Calculated properties

formula & case & functional & length of the shorter of the two Ge-O bonds formed, in the product [Å] & length of the new Ge-O bond in the product, longer of two [Å] \\
\hline
(2×1)-reconstructed Ge(100) surface with each dimer atom capped by a single H & etch step (*Ge)2(*GeH)GeH + N2O(g) → (*Ge)2GeH-O-*GeH + N2(g) (N2O inserting O into the Ge-Ge dimer bond), 1.28 nm² surface cell & r²SCAN+rVV10 & 1.80 & 1.80 \\